First-principles data

[RPBE//r2SCAN+rVV10] iridium (100) surface, bare before adsorption, with 10.2 × 10¹⁴ O atoms/cm² adsorbed, reaction 1/2 O2(g) → O(surface), cell area 1.18 nm² (remark: r2SCAN+rVV10 missed its lab check; a rebuilt layer, which a real surface needn't reach): ΔEr averaged over coverage from 0 to this value = -1.36 eV, ΔEr averaged over the coverage interval starting at 6.8 nm⁻² and ending at this coverage = -0.76 eV
[r2SCAN-D4/SMD//B3LYP-D4 with no outer waters] aqueous conversion of [SiO2(C6H5O3)(OH)]²⁻ (tetrahedral, singlet, ligand bound by 1 phenolic O) to [Si(C6H5O3)(OH)5]²⁻ (octahedral, singlet, ligand bound by 1 phenolic O), balanced by liquid water; ligand, in any protonation state: maltolate (remark: not checked against measurements): Gibbs energy change under standard-state conditions at 25 °C = 18.3 kJ/mol
[optB86b-vdW on r2SCAN geometries] molybdenum mononitride (space group Pnma, orthorhombic), Ge diffusion by exchange with a vacancy, replacing molybdenum, paired with a molybdenum vacancy, with b < c < a (remark: the same calculation in r2SCAN missed its lab check; the perfect host can distort, which makes this less sure; a structure wasn't relaxed in its final electronic state): activation energy of diffusion at a fixed vacancy concentration = 2.09 eV
[ωB97M-V/C-PCM//B3LYP-D4] oxidative reaction between the HO2⁻ ion and the Si–H bond of Si(SiH3)F2–H (a molecular model of silicon) in aqueous medium, 3 more waters included explicitly, 1 mol dm⁻³ etchant, oxidation proceeds stepwise (remark: this method missed its lab check; probably too high, as this functional overestimates saddles with a long O-O bond): log10(k_Eyring/s⁻¹) per bond at 25 °C with 1 mol/L etchant = -0.9
[r2SCAN+rVV10] a rearranged form of bare monoclinic ZrO2(001), after replacing 5.6 O per nm² by 2 F each, 1.07 nm² cell: Q_Bader (mean, before modification) of surface Zr that ends up bonded to 2 added F = 2.61 e, ⟨q_Bader⟩ after modification, surface Zr coordinated by 2 added F = 2.71 e, mean d(Zr–O) of intact back bonds, pre-modification, surface Zr receiving 2 added F = 2.140 Å, ⟨d(Zr–O)⟩ of the intact back bonds after modification for surface Zr bonded to 2 of the added F atoms = 2.124 Å
[DD-r2SCAN] quartz (silica) (space group P3221, trigonal), Zr replacing Si paired with B replacing Si, most stable configuration of each charge state (remark: not checked against measurements): lowest principal value of the force dipole tensor at defect charge q = -1, Fermi level at the top of the valence band (positive when it dilates the crystal) = -3.5 eV, middle eigenvalue of the elastic dipole tensor, charge state -1, EF at the valence band maximum (positive for lattice expansion) = 0.6 eV, largest principal elastic dipole component, q = -1, Fermi level referenced to and set at the VBM (positive sign for lattice dilation) = 8.4 eV
[r²SCAN] Ti2AlN (titanium aluminum nitride) (space group P63/mmc, hexagonal), C trapped at a vacancy of Ti, C adjacent to 3 Al and 3 Ti: partial charge on carbon from Bader analysis = -2.84 e, Bader atomic volume of carbon = 17.4 Å3
[r2SCAN+rVV10] non-polar orthorhombic (Pbcn) HfO2 with La on 6.25% of the cation sites and Nb on 6.25% of the cation sites, clamped to the polar phase's (001) plane at -2% biaxial strain, in its own lowest orientation, one quasi-random Hf28La2Nb2O64 cell (remark: not checked against measurements): total energy difference with respect to the Pca2_1 ferroelectric film = 12.3 meV per formula unit
[RPBE//r2SCAN+rVV10] amorphous Si3N4 with 4.3 NH2 and 4.3 NH per nm², etch step (*N)3Si(NH2) + HF(g) + HF(g) → (*N)3SiF + HF(g) + NH3(g) (HF replacing NH2, with a second HF as the proton's relay), one Si at the site coordinated before the step to N at 1.73, 1.73, 1.79 and 1.79 Å, 1.16 nm² simulation cell (remark: not checked against measurements; a proton is already shared or passed in the adsorbed state; one patch of a glass that a learned potential made; one site of one small amorphous model; the surface is metastable, as it has a lower form): ΔEco-ads of the two molecules prior to reaction (negative means binding) = -1.14 eV
[rev-vdW-DF2 on rescaled r2SCAN+rVV10 geometries] hafnium diselenide (space group P-3m1, trigonal), cleavage on the (0001) plane, 1T polytype, split across a 3.10 Å interplanar gap, selenium exposed on both sides (remark: not checked against measurements): relaxed W_sep (1×1 cell, total for the two surfaces) = 0.283 J/m^2, unrelaxed work of separation (both surfaces combined) = 0.283 J/m^2, ideal cleavage strength (rigid separation, estimated at the r2SCAN+rVV10 peak-stress opening) = 1.34 GPa
[transition-state theory with Eckart tunneling on PBE0-D3(BJ)//ωB97X-D3(BJ)] vapor-phase conversion of IrCl(CO)3 into IrHClI(CO)3 via HI oxidative addition (remark: the same calculation in ωB97M-V missed its lab check on rates; may be far slower at low pressure): base-10 logarithm of the limiting high-pressure rate constant k∞ in cm³ molecule⁻¹ s⁻¹ at 100 °C = -16.3, base-10 logarithm of the limiting high-pressure rate constant k∞ in cm³ molecule⁻¹ s⁻¹ at 200 °C = -15.8, base-10 logarithm of the limiting high-pressure rate constant k∞ in cm³ molecule⁻¹ s⁻¹ at 300 °C = -15.5, base-10 logarithm of the limiting high-pressure rate constant k∞ in cm³ molecule⁻¹ s⁻¹ at 400 °C = -15.2
[HSE] monoclinic gallium oxide, Si replacing Ga paired with Fe replacing Ga, most stable configuration of each charge state (remark: its two charges lie on unlike sites or axes; not checked against measurements): (+/0) CTL above the VBM = 3.32 eV, pressure coefficient of ε(+1/0) − EV = 19 meV/GPa, pressure coefficient of the energy separation from the (+1/0) level up to the CBM = 28 meV/GPa